Crystal	Symmetry	System	Method	Remark	Result
AlCu$_5$Pt$_6$	Cmmm, No. 65	-	r2SCAN+SOC	-	DOS within ~0.4 eV of E$_F$ 0.587 states/eV per atom
Cu$_5$Si	P$\bar{6}$2m, No. 189	(10$\bar{1}$0)-oriented surface, 11.4 Å film	r2SCAN meta-GGA	-	DOS within ~0.2 eV of E$_F$ 0.362 states/eV per atom
Tl$_2$SeBr$_6$	I4/m, No. 87	neutral Tl vacancy defect (Vac$_{Tl}$), 36-atom cell, from the pure elements	DFT-LDA	doubtful: it includes the strain energy of another functional's geometry	defect formation enthalpy ΔH$_f$ 2.59 eV
PdCoSb$_2$	P$\bar{3}$m1, No. 164	-	r2SCAN+rVV10	-	ΔE$_f$ -0.24 eV atom⁻¹